With PBEsol, we obtain for ordered PbZr0.5Ti0.5O3 (P4/mmm) (at 5 GPa, relaxed from the Cmmm structure) a H − H(P4/mmm) of 0.000 meV atom⁻¹.